Calculated properties

formula, symmetry, theory, remark, energy of mixing from WMoTe4 and WPtTe4 in the P21/m structure [meV/atom]
W₂MoPtTe₈, "Pm, no. 6", PET-OMat-S (machine-learned potential), doubtful: it includes the strain energy of another functional's geometry, 45.28